Q: What does r2SCAN give for Na3Cu3P2Se4S4 in P1?
A: The mixing enthalpy with respect to P1 Na3Cu3P2S8 and P1 Na3Cu3P2Se8 is 0.341 meV/atom.